DFT results

We ran DFT-HSE06 on interstitial H near the interface of SiO2 on the polar faces of 4H-SiC (4.6 Å into the 4H-SiC from interface 1, the Si face, (0001), of 4H-SiC against SiO2, bonded to 1 C + 1 Si at charge +1, bonded to 3 Si at charge -1) (remark: one site in one model; a metastable level; this method missed its lab check) and found that its transition level above valence band of 4H-SiC (+1/0) is 2.31 eV, its transition level below conduction band of 4H-SiC (+1/0) is 0.83 eV, its transition level above valence band of amorphous SiO2 (+1/0) is 4.42 eV and its transition level below conduction band of amorphous SiO2 (+1/0) is 3.05 eV.